{"compound": "Ge₅C", "space_group": "P6̄2m", "system": "arsenic-on-carbon substitution (AsC), As doping level: 16.7%", "method": "PBE", "lattice constant a [Å]": 6.687, "lattice constant c [Å]": 6.228, "mean distance from the doped site to its nearest neighbour [Å]": 2.015, "change in volume per atom [%]": 4.478}